Calculated properties

BaCuSbTe3 (space group P21/m) was studied in WC, where its theoretical band gap Eg equals 0.2 eV.